| Formula | Space group | Theory | Result |
|---|---|---|---|
| skutterudite LaRu4P12 | - | r2SCAN | interband ε2 (0.5 eV) 15; interband ε2 (0.75 eV) 11; interband ε2 (1 eV) 4.7; interband ε2 (1.25 eV) 5.6; interband ε2 (1.5 eV) 4.1; interband ε2 (2 eV) 6.5 |
| RhPd3Sn2 | Pmc2_1, #26 | r2SCAN | interband ε2 (0.5 eV) 56; interband ε2 (0.75 eV) 64; interband ε2 (1 eV) 53; interband ε2 (1.25 eV) 34; interband ε2 (1.5 eV) 26; interband ε2 (2 eV) 18 |
| HfNiRuGa | F-43m | r2SCAN | interband ε2 (3 eV) 18; interband ε2 (5 eV) 17 |
| NiAuZn2 | I4/mmm, #139 | r2SCAN | interband ε2 (0.5 eV) 27; interband ε2 (0.75 eV) 22; interband ε2 (1 eV) 17; interband ε2 (1.25 eV) 14; interband ε2 (1.5 eV) 13; interband ε2 (2 eV) 12 |
| LaMg2Ge | P4/mmm, #123 | r2SCAN | interband ε2 (0.5 eV) 24; interband ε2 (0.75 eV) 25; interband ε2 (1 eV) 22; interband ε2 (1.25 eV) 19; interband ε2 (1.5 eV) 20; interband ε2 (2 eV) 22 |
| Sc3TiAs4 | Cmmm | r2SCAN | interband ε2 (0.5 eV) 10; interband ε2 (0.75 eV) 13; interband ε2 (1 eV) 12; interband ε2 (1.25 eV) 13; interband ε2 (1.5 eV) 12; interband ε2 (2 eV) 13 |
| Cs2KZnF6 | Fm-3m, #225 | r2SCAN | interband ε2 (3 eV) 0.04; interband ε2 (5 eV) 0.00 |
| Ca2Pt5InAl2 | P4/mbm, #127 | r2SCAN | interband ε2 (3 eV) 5.8; interband ε2 (5 eV) 6.0 |
| TiVB4 | Immm | r2SCAN | interband ε2 (0.5 eV) 50; interband ε2 (0.75 eV) 33; interband ε2 (1 eV) 23; interband ε2 (1.25 eV) 22; interband ε2 (1.5 eV) 22; interband ε2 (2 eV) 22 |
| Y4ScIn5 | P4/mmm, #123 | r2SCAN | interband ε2 (3 eV) 12; interband ε2 (5 eV) 6.6 |
| Hf2MnRu | P4/mmm | r2SCAN | interband ε2 (3 eV) 15; interband ε2 (5 eV) 13 |
| Mg4Sn3 | Immm | r2SCAN | interband ε2 (3 eV) 12; interband ε2 (5 eV) 2.4 |